First-principles data

According to PBE, TiWAl₂Co₂ (C222₁, no. 20) has a volumetric mass density of 8.368 g/cm³, a mean nearest-neighbour distance of 2.512 Å, a unit-cell edge length a of 6.816 Å, a b-axis lattice constant of 6.824 Å and a unit-cell edge length c of 6.886 Å.
At the rev-vdW-DF2 level, Ga₃B₃N₅P (P6̄m2, no. 187) shows a volumetric mass density of 3.462 g/cm³, a mean nearest-neighbour distance of 1.753 Å, a unit-cell edge length a of 3.036 Å, a unit-cell edge length c of 20.59 Å and a mean distance between the gallium site and the 3 closest atoms of 1.753 Å.
According to PBE, Ca2TiZrO6 (P4/mmm) has a volumetric mass density of 4.048 g/cm³, a mean nearest-neighbour distance of 2.141 Å, a unit-cell edge length a of 5.659 Å, a unit-cell edge length c of 4.039 Å and a mean distance between the calcium site and the 12 closest atoms of 2.839 Å.
According to PBE, orthorhombic barium fluoride (Pnma, no. 62) has a volumetric mass density of 5.225 g/cm³, a mean nearest-neighbour distance of 2.647 Å, a unit-cell edge length a of 6.791 Å, a b-axis lattice constant of 4.109 Å, a unit-cell edge length c of 7.987 Å and a mean distance between the barium site and the 7 closest atoms of 2.691 Å. As measured, it has a density of 5.409 g/cm³ (orthorhombic).
At the PBE level, MgZnS₂ (R3̄m, no. 166) shows a volumetric mass density of 3.702 g/cm³, a mean nearest-neighbour distance of 2.573 Å, a unit-cell edge length a of 3.658 Å, a unit-cell edge length c of 17.86 Å and a mean distance between the magnesium site and the 6 closest atoms of 2.607 Å.
According to r2SCAN, Ga₇InAs₈ (Pm, no. 6) has a volumetric mass density of 5.329 g/cm³, a mean nearest-neighbour distance of 2.460 Å, a unit-cell edge length a of 6.648 Å, a b-axis lattice constant of 8.069 Å, a unit-cell edge length c of 6.984 Å and a β (conventional cell) of 90.00 degrees.
According to PBEsol, TaAl (Pm-3m) has a volumetric mass density of 10.55 g/cm³, a mean nearest-neighbour distance of 2.770 Å, a unit-cell edge length a of 3.198 Å and a shortest Al nearest-neighbor distance of 2.770 Å.
At the PBE level, CaMgSn₂ (P4/mmm, no. 123) shows a volumetric mass density of 4.835 g/cm³, a mean nearest-neighbour distance of 3.286 Å, a unit-cell edge length a of 4.811 Å, a unit-cell edge length c of 4.478 Å and a mean distance between the magnesium site and the 12 closest atoms of 3.325 Å.
At the PBEsol level, InB2As2P (P3m1) shows a volumetric mass density of 5.289 g/cm³, a mean nearest-neighbour distance of 2.119 Å, a unit-cell edge length a of 3.202 Å, a unit-cell edge length c of 22.43 Å and a mean distance between the boron site and the 4 closest atoms of 1.998 Å.
At the r2SCAN level, HfWO₅ (I4mm, no. 107) shows a volumetric mass density of 5.467 g/cm³, a mean nearest-neighbour distance of 1.862 Å, a unit-cell edge length a of 5.284 Å, a unit-cell edge length c of 9.623 Å and a mean distance between the hafnium site and the 5 closest atoms of 2.010 Å.
According to rev-vdW-DF2, Pb₂Sb₂O₅ (P3̄m1, no. 164) has a volumetric mass density of 8.183 g/cm³, a mean nearest-neighbour distance of 2.421 Å, a unit-cell edge length a of 3.589 Å, a unit-cell edge length c of 13.42 Å and a mean distance between the lead site and the 6 closest atoms of 2.586 Å.
At the rev-vdW-DF2 level, rhenium ditelluride (P6₃/mmc, no. 194) shows a volumetric mass density of 9.375 g/cm³, a mean nearest-neighbour distance of 2.702 Å, a unit-cell edge length a of 3.680 Å, a unit-cell edge length c of 13.33 Å and a shortest Re nearest-neighbor distance of 2.702 Å. Experimentally, ReTe2 (orthorhombic, Pbca) has a density of 9.712 g/cm³ (calculated from lattice constants).